Computed values

amorphous-phase InGaZnO4, H atom (neighbours Ga at 1.76 Å (which has 4 O), In at 1.97 Å (5 O); nearest O at 2.47 and 2.51 Å) at interstitial H (charge -1; as H on metal; nearest metals Ga at 1.8 Å, In at 2.0 Å, Ga at 2.9 Å, In at 2.9 Å and In at 3.0 Å)
functional: r2SCAN
remark: such values missed their lab check, which had only other elements; a learned potential made the glass; usually not the lowest form at this charge
nuclear quadrupole coupling constant C_Q of ²H: 0.050 MHz
electric-field-gradient (EFG) asymmetry η: 0.20